DFT results

When a near-interface N dangling bond with three Ga back bonds for SiO2 on polar-oriented GaN (0.9 Å into the GaN from interface 2, the N face, (000-1), of GaN against SiO2, total charge 0, reaction: N-H + H′2 → N-H′ + HH′) is calculated with RPBE (remark: one path at one site in one model; not checked against measurements), the forward reaction barrier is 2.64 eV, the reverse reaction barrier is 2.64 eV and the energy difference between final and initial states, E_f − E_i is 0.00 eV. When a Si dangling bond back-bonded to three O atoms near the SiO2/Si(110) interface (4.3 Å into the amorphous SiO2 from interface 2, total charge 0, reaction: Si-H + H2O → Si-OH + H2) is calculated with r2SCAN (remark: one path at one site in one model; may include a change elsewhere in the stack; the reactants have a lower arrangement; not checked against measurements), the forward reaction barrier is 0.88 eV and the energy difference between final and initial states, E_f − E_i is -1.26 eV. We ran RPBE on a Si dangling bond (backed by two Si and one Ge, a centre of the Pb family) near the interface of SiO2 on strained Si0.5Ge0.5(001), lattice-matched in-plane to Si (0.9 Å into the Si0.5Ge0.5 from interface 1, total charge 0, reaction: Si-H + HF → Si-F + H2) (remark: one path at one site in one model; not checked against measurements) and found that its forward reaction barrier is 1.39 eV. When a Ga DB backed by three As atoms near the In0.5Ga0.5As(110)/Al2O3 interface (1.2 Å into the In0.5Ga0.5As from interface 1, the upper (110) face of In0.5Ga0.5As against Al2O3, total charge 0, reaction: Ga• + H2O → Ga-OH + H) is calculated with r²SCAN+rVV10 (remark: one path at one site in one model; the released atom ends up bonded, not free; a carrier stays in the bands, so the reacting atoms have another charge; not checked against measurements), the forward reaction barrier is 0.29 eV, the reverse reaction barrier is 1.06 eV and the energy difference between final and initial states, E_f − E_i is -0.77 eV. When V_O near the interfaces of SiO2 on the two polar faces of 4H-SiC (3.5 Å into the amorphous SiO2 from interface 1, the Si face, (0001), of 4H-SiC against SiO2, total charge 0, reaction: Si-Si + NH3 → Si-NH2 + H-Si) is calculated with HSE06 (remark: one path at one site in one model; the bonds that change differ from those named; more than one step, with one saddle converged; not checked against measurements), the forward reaction barrier is 3.77 eV and the reverse reaction barrier is 4.14 eV. When a regular Si-N bond near the Si3N4/Si(001) interface (0.5 Å into the Si from interface 1, total charge 0, reaction: among the atoms of Si-N + HF, a step that breaks F-H and forms Si-F and N-H) is calculated with HISS (remark: one path at one site in one model; a more direct path may be much lower; not checked against measurements), the forward reaction barrier is 0.60 eV and the reverse reaction barrier is 0.75 eV. When an O vacancy near the interface of SiO2 on relaxed Si0.25Ge0.75(001) (0.1 Å into the Si0.25Ge0.75 from interface 1, total charge 0, reaction: Si-Si + H2 → Si-H + H-Si) is calculated with HSE06 (remark: one path at one site in one model; may include a change elsewhere in the stack; the reactants have a lower arrangement; not checked against measurements), the forward reaction barrier is 2.18 eV and the energy difference between final and initial states, E_f − E_i is 0.09 eV. We ran RPBE on a Si dangling bond (backed by three Si, a model of the Pb1 centre) near the interface of Si4O5N2 layer on Si(001) (1.0 Å into the Si from interface 2, total charge 0, reaction: Si-F → bare Si + F in a nearby bond) (remark: one path at one site in one model; the bonds that change differ from those named; may include a change elsewhere in the stack; not checked against measurements) and found that its forward reaction barrier is 2.20 eV. When an O vacancy near the interface of amorphous SiO2 on monolayer MoS2 (8.0 Å into the amorphous SiO2 from interface 1, total charge 0, reaction: Si-Si + H2O → Si-OH + H-Si) is calculated with RPBE (remark: one path at one site in one model; may include a change elsewhere in the stack; not checked against measurements), the forward reaction barrier is 0.48 eV, the reverse reaction barrier is 2.83 eV and the energy difference between final and initial states, E_f − E_i is -2.34 eV. When an O dangling bond, one Si back-bond, near the interface of SiO2 on Si0.75Ge0.25(110) held at the Si lattice parameter (5.7 Å into the amorphous SiO2 from interface 1, total charge 0, reaction: O-H → bare O + H on a nearby anion) is calculated with RPBE (remark: one path at one site in one model; not checked against measurements), the forward reaction barrier is 2.37 eV, the reverse reaction barrier is 0.16 eV and the energy difference between final and initial states, E_f − E_i is 2.21 eV. When a Ga dangling bond (backed by three N) near the interface of SiO2 on the polar faces of Al0.25Ga0.75N (0.6 Å into the Al0.25Ga0.75N from interface 1, the metal face, (0001), of Al0.25Ga0.75N against SiO2, total charge 0, reaction: among the atoms of Ga-H + H′2, a step that breaks Ga-H and H-H and forms Ga-O and H-H) is calculated with RPBE (remark: one path at one site in one model; a more direct path may be much lower; the H2 is bound to the site; not checked against measurements), the forward reaction barrier is 0.54 eV. We ran RPBE on a regular Ge-O bond near the Al2O3/Ge(001) interface (0.1 Å into the amorphous Al2O3 from interface 1, the upper (001) face of Ge against Al2O3, total charge 0, reaction: Ge-O + H2 → Ge-H + H-O) (remark: one path at one site in one model; not checked against measurements) and found that its forward reaction barrier is 1.02 eV, its reverse reaction barrier is 0.45 eV and its energy difference between final and initial states, E_f − E_i is 0.57 eV. We ran HISS on a near-interface Si dangling bond with three Si back-bonds at HfO2/Si(001) (0.7 Å into the Si from interface 2, the lower (001) face of Si against HfO2, total charge 0, reaction: Si-H + HF → Si-F + H2) (remark: one path at one site in one model; not checked against measurements) and found that its forward reaction barrier is 1.67 eV, its reverse reaction barrier is 2.43 eV and its energy difference between final and initial states, E_f − E_i is -0.76 eV. We ran HISS on the oxygen vacancy (V_O) close to the interface of SnO(001) with amorphous Al2O3 (6.0 Å into the amorphous Al2O3 from interface 1, total charge 0, reaction: the O vacancy + H2 → 2 H on its cations) (remark: one path at one site in one model; not checked against measurements) and found that its forward reaction barrier is 0.47 eV, its reverse reaction barrier is 2.19 eV and its energy difference between final and initial states, E_f − E_i is -1.72 eV. We ran HISS on an O vacancy near the interface of amorphous SiO2 on rutile SnO2(101) (1.9 Å into the rutile SnO2 from interface 1, total charge +1, reaction: H in the O vacancy → the vacancy + H on a nearby anion) (remark: one path at one site in one model; a route with other bond changes is lower; not checked against measurements) and found that its forward reaction barrier is 2.41 eV and its reverse reaction barrier is 2.52 eV. We ran LC-ωPBE on a near-interface Si dangling bond with three Si back-bonds at HfSiO4/Si(001) (0.5 Å into the Si from interface 2, the lower (001) face of Si against HfSiO4, total charge 0, reaction: Si• + H2O → Si-OH + H) (remark: one path at one site in one model; the released atom ends up bonded, not free; an end point may not be fully relaxed; more than one step, with one saddle converged; the path dips below its start; not checked against measurements) and found that its forward reaction barrier is 1.00 eV.